First-principles data

Ti₃O in R-3c | vdW-DF2 | energy of formation: -1.5 eV per atom
Ti₄N₃ in R-3m | PBEsol | energy of formation: -1.7 eV per atom
CsSrAs in P4/nmm | PET-OMAD-S (machine-learned potential) | energy of formation: -0.8 eV per atom
Fr₂AgGaF₆ in Fm-3m | HSE06 | energy of formation: -2.5 eV per atom
NaAgTe in F-43m | SevenNet-0 (machine-learned potential) | energy of formation: -0.5 eV per atom
Ti₂TaNbC₄ in P2/m | PET-OMat-S (machine-learned potential) | energy of formation: -0.8 eV per atom
LaYTl₂TeS₃ in Pm | r2SCAN | energy of formation: -1.6 eV per atom
Ba2MgCdAu4Zn4 in C2/m | r2SCAN+rVV10 | energy of formation: -0.5 eV per atom
Pb₃Te₄ in R-3m | r2SCAN+rVV10 | energy of formation: -0.3 eV per atom
V6RhSi in Pm-3 | PBEsol | energy of formation: -0.4 eV per atom
Ta3PtN in Pm-3m | BEEF-vdW | energy of formation: -0.6 eV per atom
GeHfO₄ in C222₁ | WC (remark: doubtful: it includes the strain energy of another functional's geometry) | energy of formation: -2.5 eV per atom
AuCd-type NbPt | PBEsol | energy of formation: -0.7 eV per atom
ZrNiGe in P4/nmm | HSE06 (remark: doubtful: it includes the strain energy of another functional's geometry) | energy of formation: -0.8 eV per atom
NbNi₂Al in P6₃/mmc | WC | energy of formation: -0.5 eV per atom
LaNi₄In in F-43m | HSE06 | energy of formation: -0.3 eV per atom
MgLaCd₂ in Fm-3m | r2SCAN+SOC | energy of formation: -0.4 eV per atom
WPt₂Ni₂ in C2/m | HSE06 | energy of formation: -0.2 eV per atom
Pb₄ZnS₄Se in R3m | LDA | energy of formation: -0.6 eV per atom
Mg₂HfZn₆ in P6/mmm | HSE06 | energy of formation: -0.1 eV per atom
Al₂Ga₂PAs₃ in Pmm2 | PET-OMAD-S (machine-learned potential) | energy of formation: -0.4 eV per atom
Ti₂WAl₃ in Cmmm | optB86b-vdW | energy of formation: -0.3 eV per atom
AlB2-type YB₂ | r2SCAN | energy of formation: -0.6 eV per atom
RuPdSi₂ in Pmc2₁ | PET-OMat-S (machine-learned potential) | energy of formation: -0.6 eV per atom
RuNiCuGa in F-43m | LAK | energy of formation: -0.1 eV per atom
ZnLa₂N₂ in I4/mmm | WC (remark: doubtful: it includes the strain energy of another functional's geometry) | energy of formation: -1.2 eV per atom
CsKH2 in R3m | MACE-MPA-0+D3(BJ) (machine-learned potential) | energy of formation: -0.3 eV per atom
TiTaCSe₂ in P3m1 | r2SCAN+D3(BJ) | energy of formation: -1.0 eV per atom
SnSiS₄ in I-4 | PBEsol | energy of formation: -0.5 eV per atom
Ti₂Ge in P4/nmm | r2SCAN+rVV10 | energy of formation: -0.7 eV per atom
Ni₂ScGe₂ in I4/mmm | MACE-MPA-0 (machine-learned potential) | energy of formation: -0.6 eV per atom
Zr4Ta4SiGe3 in Amm2 | LDA (remark: doubtful: it includes the strain energy of another functional's geometry) | energy of formation: -0.7 eV per atom